amorphous InGaZnO4 (cooled at 3 K/ps), Ga atom (bonded to 4 O; 3.94 Å from the defect) at an O vacancy (charge 0; the missing O was bonded to 2 In and 1 Ga; nearest metals Ga at 1.5 Å, In at 1.8 Å, In at 2.4 Å, Zn at 3.2 Å and Zn at 3.2 Å); HSE06 on r2SCAN geometries (remark: such values missed their lab check; a learned potential made the glass); ⁷¹Ga QCC (C_Q): -3.2 MHz